Calculated properties

## K<sub>2</sub>VBr<sub>6</sub> (potassium vanadium bromide) (space group Fm-3m, no. 225)
PBEsol+DMFT results
maximum PM-phase persistent d-shell moment: 1.118 Bohr magnetons
largest instantaneous d-shell magnetic moment: 1.752 Bohr magnetons

## Mg2FeGa3 (space group P63/mmc), neutral Mg-on-Ga antisite, 36-atom cell
PBEsol+DMFT results
maximum PM-phase persistent d-shell moment: 0.960 Bohr magnetons
largest instantaneous d-shell magnetic moment: 1.941 Bohr magnetons

## Y<sub>3</sub>CoTe (yttrium cobalt telluride) (space group P2<sub>1</sub>/m, no. 11)
PBEsol+DMFT results
maximum PM-phase persistent d-shell moment: 0.143 Bohr magnetons
largest instantaneous d-shell magnetic moment: 1.442 Bohr magnetons
mass enhancement m*/m: 1.102

## Co<sub>7</sub>Ag<sub>5</sub>Cu<sub>2</sub> intermetallic (space group P3m1, no. 156)
PBEsol+DMFT results
maximum PM-phase persistent d-shell moment: 1.625 Bohr magnetons
largest instantaneous d-shell magnetic moment: 1.870 Bohr magnetons

## IrNi5 (space group Amm2)
PBEsol+DMFT results
maximum PM-phase persistent d-shell moment: 0.419 Bohr magnetons
largest instantaneous d-shell magnetic moment: 1.059 Bohr magnetons

## ZrNbSe<sub>4</sub> (zirconium niobium selenide) (space group P2/m, no. 10), 2D sheet, 2 layers
PBEsol+DMFT results
maximum PM-phase persistent d-shell moment: 0.221 Bohr magnetons
largest instantaneous d-shell magnetic moment: 1.704 Bohr magnetons
mass enhancement m*/m: 1.115

## KCrTe<sub>2</sub> (potassium chromium telluride) (space group R-3m, no. 166)
PBEsol+DMFT results
maximum PM-phase persistent d-shell moment: 3.454 Bohr magnetons
largest instantaneous d-shell magnetic moment: 3.641 Bohr magnetons

## TaFeB<sub>4</sub> (tantalum iron boride) (space group P6/mmm, no. 191), neutral vacancy on the Ta sublattice, 24-atom cell
PBEsol+DMFT results
maximum PM-phase persistent d-shell moment: 0.395 Bohr magnetons
largest instantaneous d-shell magnetic moment: 1.712 Bohr magnetons